DFT results

Within PBE+D3(BJ), a 2D sheet of 1T-PtSe₂ (space group P3̄m1, trigonal) (4L) is found to have a work function of 4.7 eV. Within r2SCAN meta-GGA, a (100)-oriented surface of MnYAs₂ (space group P4/nmm, tetragonal) (d_slab = 3.9 Å) (remark: doubtful) is found to have a work function of 3.9 eV. Within DFT (PBE), a (112̄0)-oriented surface of omega-Ti (d_slab = 4.6 Å) is found to have a work function of 3.8 eV. In the lab, Ti (P63/mmc) shows a work function of 4.1 eV (photoelectric). Within DFT-LDA, a thin (101)-oriented layer of Sn₂Co (≈8-Å-thick layer) is found to have a work function of 4.6 eV. A (100) film of TiSi (about 10 Å thick, with Al for the outermost Si) was studied in DFT (PBEsol), where its work function equals 3.4 eV. A (112̄0)-oriented surface of InHg₂AgY₄ (space group R3̄m, rhombohedral) (d_slab = 5.2 Å) was studied in DFT (PBEsol), where its work function equals 3.5 eV. A (111)-oriented surface of body-centered cubic Mo (d_slab = 6.3 Å) was studied in DFT (PBE), where its work function equals 3.9 eV. Experimentally, it has a work function of 4.3 eV (single crystal, (111) face, thermionic emission). A (001)-oriented surface of CoFe₄ (space group I4/mmm, tetragonal) (d_slab = 7.1 Å) was studied in AM05, where its work function equals 3.4 eV. Se substituting for S in a sheet of TaS2 (1 in 24) was studied in DFT (PBEsol), where its work function equals 5.1 eV. The (110) surface of MnAu4 (space group I4/m) (4.6 Å film) was studied in DFT (PBEsol), where its work function equals 5.0 eV. A (001)-oriented surface of Ni (space group Fm3̄m, cubic) (d_slab = 3.5 Å) was studied in DFT-LDA, where its work function equals 5.2 eV. In the lab, the (001) surface of Ni (Fm-3m) shows a work function of 5.22 eV ((001) face). A 2D sheet of MoPBr (space group P6₃mc, hexagonal) (3L) was studied in HSE03 (remark: doubtful: the step to a band edge, which was taken from another method's bands, may not hold here), where its work function equals 6.2 eV. Within DFT (PBEsol), a (101̄0)-oriented surface of SiC (space group P6₃/mmc, hexagonal) (d_slab = 4.9 Å) is found to have a work function of 5.8 eV. In experiments on SiC (hexagonal, P63mc), the work function is 4.4 eV (300 K). Within DFT (PBE), a (111)-oriented surface of δ-TiH₂ (space group Fm3̄m, cubic) (d_slab = 15.3 Å) is found to have a work function of 4.1 eV. A (111)-oriented surface of face-centered cubic Ru (d_slab = 6.5 Å) was studied in DFT (PBE), where its work function equals 5.0 eV. Experiment gives Ru (hcp, P63/mmc) a work function of 4.52 eV (photoelectric). Within DFT (PBE), a thin (100)-oriented layer of NiPt₂Te₃ (≈8-Å-thick layer with the outermost Te substituted by Se, indices in the ordered crystal's lattice basis) is found to have a work function of 4.9 eV. Within r2SCAN meta-GGA, a (001)-oriented surface of tetragonal WSi₂ (space group I4/mmm, tetragonal) (d_slab = 15.7 Å) is found to have a work function of 4.6 eV. Measurements on WSi2 (I4/mmm) find a work function of 4.7 eV (approximate mid-value of reported values). Within DFT (PBEsol), a (100)-oriented surface of NiPdSi₂ (space group Pmn2₁, orthorhombic) (d_slab = 8.5 Å) is found to have a work function of 4.8 eV. The (10-10) surface of CoFe (space group R-3m) (4.3 Å film) was studied in DFT (PBEsol), where its work function equals 4.7 eV. Within DFT (PBEsol), Hg substituting for Ga in a sheet of InGaTe2 (1 in 9) is found to have a work function of 5.1 eV. A (112̄0)-oriented surface of MoTiN₂ (space group P6̄m2, hexagonal) (d_slab = 4.3 Å) was studied in DFT (PBEsol), where its work function equals 3.9 eV. Within DFT (PBEsol), a substitutional Cl impurity at the S site (Cl_S) in a sheet of MoS₂ (doped with 7.14% chlorine) (remark: doubtful) is found to have a work function of 4.2 eV. A (010)-oriented surface of ordered Mg₀.₅Zn₀.₅O (space group Cmmm, orthorhombic) (d_slab = 7.7 Å) was studied in DFT-LDA, where its work function equals 5.3 eV. A substitutional Nb impurity at the W site (Nb_W) in a sheet of WSeTe (on 1 of 12 sublattice sites) was studied in DFT (PBEsol) (remark: doubtful), where its work function equals 5.4 eV.